First-principles data

Ta2O5 (tantalum(V) oxide) (Cmmm), P2/m starting geometry / CHGNet 0.3.0+D3(BJ) (machine-learned potential) / ΔE relative to Cmmm: 0.00 meV atom⁻¹
Mg3ZnO4 (P4/mmm) / rigid-ion Morse (force field) / ΔE relative to Cmmm: 0.55 meV atom⁻¹
PbSrZr2O6 (Amm2) / r²SCAN / ΔE relative to Cmmm: 7.76 meV atom⁻¹